First-principles data

Calculations on Cr substituting for Ge in half-Heusler TiPtGe (F-43m) (1 in 8) with SevenNet-0+D3(BJ) (machine-learned potential) yield a ΔE_sub of 2.56 eV.

Calculations on Mo substituting for Hf in HfTiGa2 (P4/mmm) (1 in 8) with DFT (PBEsol) yield a ΔE_sub of 0.70 eV.